First-principles data

| Compound | System | Method | Remark | Alloy formation energy referenced to the corresponding ZrSnSe₄ and HfSnSe₄ sheets [meV per atom] |
|---|---|---|---|---|
| HfZrSn₂Se₈ | atomically thin sheet | rSCAN | doubtful: it includes the strain energy of another functional's geometry | 0.126 |